Calculated properties

| Compound | Symmetry | System | Theory | Remark | Net magnetic moment [μB/atom] | lab value |
|---|---|---|---|---|---|---|
| Cu₃Co₃Ni₅ | Cm, No. 8 | - | mBEEF | - | 0.79 | - |
| Co4PdNi | Amm2 | - | r2SCAN meta-GGA | - | 1.38 | - |
| Bi₃RuMnP | Pm, No. 6 | - | DFT (PBEsol) | not the ground state | 0.35 | - |
| Fe₄Mn | Fmmm, No. 69 | - | DFT-LDA | - | 1.81 | - |
| In₄Eu | - | slab cut parallel to the (110) plane, ~9 Å thick | HSE06 hybrid DFT | - | 1.45 | - |
| Ti₄EuBa₃O₁₀ | I4/mmm, No. 139 | - | HSE06 hybrid DFT | - | 0.40 | - |
| AgCrP2S6 | P2/c | sheet, 1 layer | r2SCAN+rVV10 | not the ground state | 0.30 | - |
| In₅TiSc₄ | P4/mmm, No. 123 | - | DFT (PBEsol) | doubtful: two programs disagree under PBEsol | 0.16 | - |
| NiBaO₂ | - | slab cut parallel to the (100) plane, ca. 14 Å thick, outermost oxygen exchanged for selenium | HISS | - | 0.00 | - |
| Al₂Fe₃Ge | P6₃/mmc, No. 194 | (10-10) surface, 8.4 Å thick layer | r2SCAN meta-GGA | - | 1.13 | - |
| NiPdCo₂ | P-6m2, No. 187 | (11-20) surface, 6.4 Å thick layer | HSE06 hybrid DFT | - | 1.33 | - |
| VP₂S₆ | R3, No. 146 | 2D form, number of layers: 1 | r2SCAN+D3(BJ) | - | 0.11 | - |
| MnRuIrGe | F-43m | - | r2SCAN+rVV10 | - | 1.01 | - |
| VCuK₂Se₄ | Fddd, No. 70 | (100) surface, 4.2 Å thick layer | HISS | - | 0.25 | - |
| Pb₃Fe₂V | Cmmm, No. 65 | - | DFT (PBEsol) | - | 0.83 | - |
| NdCo2B2 | I4/mmm | - | TM | - | 0.63 | saturation moment per atom 0.252 μB |
| Al₃CoPtRu | P4mm, No. 99 | - | LAK | - | 0.09 | - |
| NaCl-type dysprosium monoselenide | - | - | r2SCAN meta-GGA | - | 2.21 | - |
| Ni₃CoFe | Cmcm, No. 63 | (010) surface, 17.3 Å thick layer | DFT (PBEsol) | - | 1.27 | - |
| MnPd4Al5 | P4/mmm | (110) surface, 8.5 Å film | HSE06 hybrid DFT | - | 0.36 | - |
| CrMgRbF₆ | P312, No. 149 | (11-20) surface, 5.2 Å thick layer | r2SCAN+rVV10 | - | 0.33 | - |
| Mo4AlS8 | I-4m2 | (001) surface, 4.8 Å film | DFT-LDA | - | 0.00 | - |
| Ni₅Pt₄Mn₄ | I4/m, No. 87 | - | r2SCAN meta-GGA | not the ground state | 1.55 | - |
| MnBa₂B₂O₆ | C2/m, No. 12 | - | r2SCAN+rVV10 | not the ground state | 0.45 | - |
| SrCrNiP2 | I-4m2 | (100) surface, 15.2 Å film | r2SCAN meta-GGA | - | 0.43 | - |
| vanadium dioxide(R) | - | (100) surface, 6.8 Å thick layer | DFT (PBEsol) | - | 0.33 | - |
| Fe₃VZr₂ | P6₃/mmc, No. 194 | (10-10) surface, 4.3 Å thick layer | DFT (PBEsol) | doubtful | 0.68 | - |
| CrAsTe | P213 | (001) surface, 6.3 Å film | HISS | - | 1.00 | - |
| Zn₄Eu₂Si₃Ge | Amm2, No. 38 | - | DFT (PBEsol) | - | 1.38 | - |
| fcc cobalt | - | - | DFT (PBEsol) | - | 1.58 | saturation moment per atom 1.7 μB (fcc, bulk phase value) |
| PdNiMn₂ | P4/mmm, No. 123 | - | DFT-LDA | - | 2.11 | - |
| IrCs₂ClBr₅ | I4mm, No. 107 | (100) surface, 14.7 Å thick layer | r2SCAN+D3(BJ)-ATM | - | 0.11 | - |